formula	space group	theory	ΔH_f [eV/atom]
Pd4Zr2HfGe2Si2	Immm, #71	DFT-HSE06	-1.0